First-principles data

| compound | space group | theory | intensity reflection coefficient at 450 nm [%] | intensity reflection coefficient at 550 nm [%] | intensity reflection coefficient at 633 nm [%] | intensity reflection coefficient at 650 nm [%] |
|---|---|---|---|---|---|---|
| HfTa3N6 | P21/m | r2SCAN | 38 | 32 | 29 | 28 |
| Zn2Cu2Mg | R-3m, #166 | r2SCAN | 61 | 59 | 53 | 53 |
| Ag2SbCl8 | C2/m, #12 | r²SCAN+rVV10 | 11 | 19 | 26 | 26 |
| ZnCuLa | Pmma, #51 | r2SCAN | 49 | 63 | 71 | 73 |